Calculated properties

r2SCAN+rVV10 predicts that Al(NMe2)3 adsorbed on α-quartz SiO2(0001) with 9.7 geminal silanols per nm² (molecular adsorption, coverage 0.70 nm⁻²) (remark: at best metastable, as a reacted form is lower in r2SCAN+rVV10) has a deformation energy of the surface of 0.01 eV, a deformation energy of the adsorbate of 0.00 eV, an interaction energy of the deformed adsorbate and surface of -0.40 eV and a nonlocal dispersion term of the adsorption energy of -0.29 eV.

r2SCAN+rVV10 predicts that SiMe3(NMe2) adsorbed on Ru(0001), with a full layer of H in fcc hollows (molecular adsorption, coverage 0.99 nm⁻²) has a deformation energy of the surface of 0.00 eV, a deformation energy of the adsorbate of 0.02 eV, an interaction energy of the deformed adsorbate and surface of -0.72 eV and a nonlocal dispersion term of the adsorption energy of -0.54 eV.

r2SCAN+rVV10 predicts that Si(100)-(2×1) with one H on each dimer atom and adsorbed CHF₃ (molecular adsorption, coverage 0.85 nm⁻²) has a deformation energy of the surface of 0.00 eV, a deformation energy of the adsorbate of 0.00 eV, an interaction energy of the deformed adsorbate and surface of -0.20 eV, a nonlocal dispersion term of the adsorption energy of -0.14 eV, a zero-point energy change on adsorption of 0.01 eV and a highest harmonic wavenumber of the adsorbate of 3109 cm-1.

r2SCAN+rVV10 gives adsorbed CF₃ on a fluorinated α-Al₂O₃ (0001) surface carrying 15.3 bridging F atoms per nm² (molecular adsorption, coverage 0.73 nm⁻²) a deformation energy of the surface of 0.00 eV, a deformation energy of the adsorbate of 0.00 eV, an interaction energy of the deformed adsorbate and surface of -0.21 eV, a nonlocal dispersion term of the adsorption energy of -0.14 eV, a zero-point energy change on adsorption of 0.02 eV and a highest harmonic wavenumber of the adsorbate of 1223 cm-1.

r2SCAN+rVV10 gives BCl3 adsorbed on GaN(0001), with OH on three in four of the top Ga atoms and H2O on the rest (coverage 0.95 per nm², intact) (remark: the slab has an unscreened polarization field; the surface is metastable, as it has a lower form; at best metastable, as a reacted form is lower in r2SCAN+rVV10; a bond of the surface opens) a deformation energy of the surface of 2.59 eV, a deformation energy of the adsorbate of 2.66 eV, an interaction energy of the deformed adsorbate and surface of -6.99 eV, a nonlocal dispersion term of the adsorption energy of -0.37 eV, a zero-point energy change on adsorption of 0.03 eV and a highest harmonic wavenumber of the adsorbate of 1261 cm-1.

r2SCAN+rVV10 gives BuSH adsorbed on hydroxylated monoclinic HfO2(-111), with 2.3 terminal OH and 2.3 bridging OH per nm² (molecular adsorption, coverage 0.76 nm⁻²) a deformation energy of the surface of 0.18 eV, a deformation energy of the adsorbate of 0.09 eV, an interaction energy of the deformed adsorbate and surface of -1.53 eV and a nonlocal dispersion term of the adsorption energy of -0.49 eV.

r2SCAN+rVV10 gives EtOH adsorbed on fluorinated anatase TiO2(101), with 5.2 terminal F and 5.2 bridging F per nm² (molecular adsorption, coverage 0.86 nm⁻²) a deformation energy of the surface of 0.97 eV, a deformation energy of the adsorbate of 0.06 eV, an interaction energy of the deformed adsorbate and surface of -1.73 eV and a nonlocal dispersion term of the adsorption energy of -0.27 eV.

r2SCAN+rVV10 gives adsorbed HCHO on clean CoSi₂(111) with a Si–Co–Si triple layer as the outermost layer (molecular adsorption, coverage 0.91 nm⁻²) a deformation energy of the surface of 0.23 eV, a deformation energy of the adsorbate of 2.58 eV, an interaction energy of the deformed adsorbate and surface of -4.41 eV, a nonlocal dispersion term of the adsorption energy of -0.21 eV, a zero-point energy change on adsorption of 0.10 eV and a highest harmonic wavenumber of the adsorbate of 3106 cm-1.

r2SCAN+rVV10 predicts that Si(OEt)4 adsorbed on β-Si3N4(0001) with 6.0 F and 6.0 NH per nm² (molecular adsorption, coverage 0.67 nm⁻²) has a deformation energy of the surface of 0.04 eV, a deformation energy of the adsorbate of 0.20 eV, an interaction energy of the deformed adsorbate and surface of -1.09 eV and a nonlocal dispersion term of the adsorption energy of -0.60 eV.